When Si$_{3}$O$_{5}$(OH)$_{2}$ (space group C2, #5) is calculated with r²SCAN+rVV10, the magnetic moment per atom is 0.00 μB per atom.
When AgFeOBr$_{2}$ (space group Pmmn, #59) is calculated with r²SCAN+U+rVV10, the atomic volume is 20.0 Å³/atom.
We ran r²SCAN+rVV10 on NaMnP (space group Pnma, #62) and found that its ΔE$_{f}$ is -0.62 eV atom⁻¹.
We ran r2SCAN on NaB$_{2}$AsO$_{6}$ (space group P1, #1) and found that its magnetic moment per atom is 0.00 μB per atom.
We ran r2SCAN on TmPtSn (space group P-62m, #189) and found that its ΔE$_{f}$ is -1.19 eV atom⁻¹.
When K$_{3}$Hg$_{2}$In$_{3}$O$_{8}$ (space group P-1, #2) is calculated with HSE06, the theoretical smallest direct gap is 3.02 eV.
We ran r²SCAN+U+rVV10 on Be$_{2}$MnF$_{6}$ (space group C2/c, #15) and found that its ΔE$_{f}$ is -3.30 eV atom⁻¹.
When AgCuF$_{5}$ (space group P-1, #2) is calculated with r2SCAN, the energy relative to the most stable decomposition products is -6 meV per atom.
When KRh$_{4}$Zn$_{2}$P$_{2}$ (space group P4/mmm, #123) (compare: mixture) is calculated with LDA against the same mixture, the LDA energy relative to the mixture of competing phases is 55 meV per atom.
When CsScO$_{2}$ (space group P6$_{3}$/mmc, #194) is calculated with r2SCAN, the crystal density is 5.40 g cm⁻³ and the cohesion energy is 5.40 eV atom⁻¹.
When NiCl$_{2}$ (space group R-3m, #166) is calculated with PBE, the largest site-resolved magnetic moment is 1.48 μ_B, the saturation magnetization is 0.00 T and the energy gain of the FM state over the most stable alternative spin configuration is 0.0 meV per magnetic atom. Measurements on it find an ordered moment of 2.11 μB (CdCl2 type, for Ni).
We ran r²SCANh on NaAu(CN)₂ (space group R3̄m, No. 166) and found that its magnetic moment per atom is 0.00 μB per atom.
We ran PBE on Fe$_{5}$Sn$_{3}$ (space group Cmcm, #63) and found that its atomic volume is 15.5 Å³/atom.
When MnTlSb (space group P4/nmm, #129) is calculated with r2SCAN, the crystal density is 7.48 g cm⁻³, the energy relative to the most stable decomposition products is 10 meV per atom, the cohesion energy is 2.77 eV atom⁻¹ and the electronic DOS g(E$_{F}$) is 0.08 per eV per atom.
We ran r2SCAN on Mn$_{2}$BiSb (space group P-6m2, #187) and found that its atomic volume is 23.0 Å³/atom.
When KAgH$_{2}$ (space group I4/mcm, #140) is calculated with a fit to the RPA's screening (on r²SCAN's bands), the screening wave vector is 1.18 Å⁻¹.
When BaGd$_{3}$O$_{4}$N (space group Cmc2$_{1}$, #36) is calculated with PBE, the ΔE$_{f}$ is -2.81 eV atom⁻¹.
We ran r²SCAN+U+rVV10 on CrTi2O6 (space group P42/mnm) and found that its largest site-resolved magnetic moment is 1.74 μ_B, its saturation magnetization is 0.26 T and its energy gain of the FM state over the most stable alternative spin configuration is 5 meV per magnetic atom.
When MoOBr$_{4}$ (space group I4, #79) is calculated with HSE06, the theoretical band gap is 1.21 eV.
We ran r²SCAN+U on Li3Fe2(PO4)3 (space group R-3) and found that its largest site-resolved magnetic moment is 4.06 μ_B, its saturation magnetization is 0.00 T and its energy gain of the FM state over the most stable alternative spin configuration is -12 meV per magnetic atom.
We ran r2SCAN on LiEu$_{2}$Cd (space group I4/mmm, #139) and found that its rigidity modulus is 14.5 GPa and its Young's modulus (Y) is 36 GPa.
When cubic Na3PSe4 (space group I-43m) is calculated with HSE06, the theoretical band gap is 2.01 eV.
We ran HSE06 on MgIO4(IO3) (space group C2) and found that its theoretical band gap is 2.64 eV.
We ran HSEsol on KNa$_{2}$Hg$_{3}$Sb$_{3}$ (space group P-62m, #189) and found that its theoretical band gap is 0.00 eV.
We ran r2SCAN on Sr$_{3}$Mn$_{2}$As$_{3}$H (space group P-62m, #189) and found that its largest site-resolved magnetic moment is 3.92 μ_B, its saturation magnetization is 0.00 T and its energy gain of the FM state over the most stable alternative spin configuration is -141 meV per magnetic atom.
When LaMgCo$_{4}$ (space group P6$_{3}$mc, #186) is calculated with r2SCAN, the magnetic moment per atom is 0.95 μB per atom.
When Ba2Hf2Se5S (space group P21/m) is calculated with r²SCAN+rVV10, the crystal density is 6.58 g cm⁻³, the energy relative to the most stable decomposition products is 1 meV per atom and the cohesion energy is 5.42 eV atom⁻¹.
We ran r2SCAN on hexagonal SrAl$_{2}$O$_{4}$ (space group P6$_{3}$22, #182) and found that its magnetic moment per atom is 0.00 μB per atom.
When YbNiGa$_{2}$ (space group Cmcm, #63) is calculated with r2SCAN, the magnetic moment per atom is 0.00 μB per atom.
We ran HSE06 on RbBi$_{2}$F$_{7}$ (space group C2, #5) and found that its ΔE$_{f}$ is -2.55 eV atom⁻¹.
We ran HSE06 on CdZrF$_{6}$ (space group Fm-3m, #225) and found that its theoretical smallest direct gap is 8.51 eV, its crystal density is 3.46 g cm⁻³ and its energy relative to the most stable decomposition products is -44 meV per atom.
We ran HSE06 on NaLiGeO$_{3}$ (space group P2$_{1}$, #4) and found that its theoretical smallest direct gap is 5.41 eV.